{"formula": "Ca6ZrSe8", "sg": "Fm-3m, No. 225", "case": "neutral zirconium on the calcium site, 30-atom cell, μ_i = μ_i(pure element)", "xc": "LDA", "remark": "doubtful: it includes the strain energy of another functional's geometry", "defect formation enthalpy ΔH_f [eV]": 2.65}
{"formula": "MgZn2Te3", "sg": "I-4m2, No. 119", "case": "neutral magnesium on the zinc site, 30-atom cell, μ_i = μ_i(pure element)", "xc": "PBEsol", "defect formation enthalpy ΔH_f [eV]": -0.81}
{"formula": "La6PtSe5", "sg": "C2/m, No. 12", "case": "neutral selenium vacancy (site 3 of 3), 36-atom cell, μ_i = μ_i(pure element)", "xc": "PBEsol", "defect formation enthalpy ΔH_f [eV]": 4.83}
{"formula": "ordered Sn0.2Ge0.4Si0.4", "sg": "Imm2, No. 44", "case": "neutral germanium on the tin site (site 2 of 2), 30-atom cell, μ_i = μ_i(pure element)", "xc": "PET-OMAD-S (machine-learned potential)", "defect formation enthalpy ΔH_f [eV]": -0.23}
{"formula": "Li14P2N6O3", "sg": "P-3, No. 147", "case": "neutral oxygen self-interstitial, 25-atom cell, μ_i = μ_i(pure element)", "xc": "MACE-MPA-0 (machine-learned potential)", "defect formation enthalpy ΔH_f [eV]": -0.36}
{"formula": "ordered Sc0.375In0.375Al0.25N", "sg": "P3m1, No. 156", "case": "neutral scandium vacancy, 32-atom cell, μ_i = μ_i(pure element)", "xc": "HSE06", "remark": "doubtful: it includes the strain energy of another functional's geometry", "defect formation enthalpy ΔH_f [eV]": 9.81}
{"formula": "RuI3", "sg": "P63/mcm", "case": "neutral I-on-Ru antisite, 24-atom cell, I-rich", "xc": "LDA", "remark": "doubtful: it includes the strain energy of another functional's geometry", "defect formation enthalpy ΔH_f [eV]": -1.13}
{"formula": "Ti5AuIn4", "sg": "P4/mmm, No. 123", "case": "neutral indium vacancy (site 1 of 2), 40-atom cell, μ_i = μ_i(pure element)", "xc": "optPBE-vdW", "remark": "doubtful: it includes the strain energy of another functional's geometry", "defect formation enthalpy ΔH_f [eV]": 2.04}
{"formula": "Mo3S3I", "sg": "R-3, No. 148", "case": "neutral iodine vacancy, 28-atom cell, μ_i = μ_i(pure element)", "xc": "r2SCAN", "defect formation enthalpy ΔH_f [eV]": 2.74}
{"formula": "Ta2MoZn", "sg": "P4/mmm, No. 123", "case": "neutral zinc on the tantalum site, 32-atom cell, μ_i = μ_i(pure element)", "xc": "vdW-DF2", "remark": "doubtful: it includes the strain energy of another functional's geometry", "defect formation enthalpy ΔH_f [eV]": 0.74}
{"formula": "Zr4ZnGa", "sg": "I422", "case": "neutral Ga-on-Zr antisite, 24-atom cell, from the pure elements", "xc": "r2SCAN", "defect formation enthalpy ΔH_f [eV]": 0.46}
{"formula": "Ir3PtGa4", "sg": "P4/mmm, No. 123", "case": "neutral gallium on the platinum site, 32-atom cell, μ_i = μ_i(pure element)", "xc": "N12", "remark": "doubtful: it includes the strain energy of another functional's geometry", "defect formation enthalpy ΔH_f [eV]": 1.79}
{"formula": "KFeMo2O8", "sg": "P-3, No. 147", "case": "neutral iron on the molybdenum site, 36-atom cell, μ_i = μ_i(pure element)", "xc": "r2SCAN", "remark": "doubtful: two programs disagree under PBEsol", "defect formation enthalpy ΔH_f [eV]": 5.56}
{"formula": "Ge7Si", "sg": "P21/m", "case": "neutral Si-on-Ge antisite (site 5 of 7), 64-atom cell, Ge-rich", "xc": "r2SCAN", "defect formation enthalpy ΔH_f [eV]": -0.15}
{"formula": "GeSi5", "sg": "P-6m2, No. 187", "case": "neutral silicon on the germanium site, Si-rich limit, 48-atom supercell", "xc": "BLYP", "remark": "doubtful: it includes the strain energy of another functional's geometry", "defect formation enthalpy ΔH_f [eV]": 0.25}
{"formula": "Ti3CAsN", "sg": "P-3m1, No. 164", "case": "neutral carbon vacancy, 48-atom cell, μ_i = μ_i(pure element)", "xc": "MACE-MPA-0 (machine-learned potential)", "defect formation enthalpy ΔH_f [eV]": 2.11}